Calculated properties

DFT (r2SCAN) gives a freestanding sheet of antimony(III) sulfide (Sb2S3) (uniaxial strain εxx = -0.8%, x ∥ shortest lattice vector) a computed band-gap energy of 1.66 eV.